Calculated properties

According to r2SCAN+D4, MgAc2O4 (100) (I4/mmm) (slab thickness = 9.8 Å) has an electron affinity of 1.37 eV.

According to optB88-vdW, TiIrCo4 (F-43m) (remark: doubtful: it includes the strain energy of another functional's geometry) has a formation energy per atom of -0.24 eV/atom.

According to MGGAC, AgAlSiSe4 (I-4) has a calculated largest eigenvalue gap in the neighborhood of the Fermi level of 2.989 eV and a calculated E_LUMO − E_HOMO of 2.989 eV.

According to r2SCAN, La6SbBi5 (C2/m) has a near-Fermi-level density of states (DOS, window half-width ≈ 0.4 eV) of 0.130 states/eV per atom.

According to PBEsol, Bi-site Te (Te_Bi) (site 2 of 2) in LaY5Bi6 (C2/m) (1 out of 18) (remark: doubtful) has a near-Fermi-level density of states (DOS, window half-width ≈ 0.4 eV) of 0.200 states/eV per atom.

According to r2SCAN, a neutral missing Sb atom (v_Sb) (next to 5 Ga and 2 Sb) in InGa3AsSb3 (Cm) (32 atoms per supercell) has a mean outward relaxation of the nearest neighbours around the defect of -0.505 Å and a greatest distance moved by any host atom of 3.293 Å.

At the PBEsol level, VW (110) (P4/nmm) (slab thickness = 8.7 Å) shows a calculated VBM–CBM gap of 0.00 eV.

At the SG4 level, AlInBi4Se8 (P2/m) shows a calculated VBM–CBM gap of 0.00 eV.